Computed values

compound	symmetry	case	functional	remark	surface energy γ [J/m²]
tetragonal Fe3Ni4Ga	I4/mmm	(100) face, 3.5 Å thick	r2SCAN meta-GGA	doubtful: it includes the strain energy of another functional's geometry	2.20
tetragonal Pt4In	I4/m	(100) face, 12.5 Å thick	HSE06 hybrid DFT	doubtful: it includes the strain energy of another functional's geometry	1.68
hexagonal ZrPtSi	P-62m	(10-10) face, 20.8 Å thick	N12	doubtful: it includes the strain energy of another functional's geometry	2.40
rhombohedral ordered Ga0.8Al0.2As0.8Sb0.2	R3m	(11-20) face, 6.1 Å thick	DFT-LDA	doubtful: it includes the strain energy of another functional's geometry	0.80
monoclinic Ir2Ni8Zn	C2/m	(100) face, 12.2 Å thick	DFT (PBEsol)	-	3.40
Zr2Ru3PdSi3	Amm2	(110) surface, 3.5 Å film	HSE12	doubtful: it includes the strain energy of another functional's geometry	2.41
SrNiGeN	P4/nmm	(100) surface, 7.5 Å film	DFT (PBEsol)	-	1.21
cubic CaYAuGe	F-43m	(110) face, 10.1 Å thick	DFT (PBEsol)	-	0.86
monoclinic RbGeF2Cl	P21/m	(010) face, 15.0 Å thick	PET-MAD-S 1.6 (machine-learned potential)	-	0.17
tetragonal Pt2PdCu3	P4/mmm	(110) face, 3.9 Å thick	HSE06 hybrid DFT	doubtful: it includes the strain energy of another functional's geometry	1.74
monoclinic ordered CdS0.2Te0.8	Cm	(010) face, 4.5 Å thick	HSE06 hybrid DFT	-	0.19
AuGaTe3	P-1	(010) surface, 19.2 Å film	mBEEF	doubtful: it includes the strain energy of another functional's geometry	0.13